## CaYPd₆ (No. 194)
r2SCAN results
formation energy per atom: -0.67 eV/atom

## delafossite AgLuO₂ (No. 166)
r2SCAN results
volume per atom: 15.6 Å³ per atom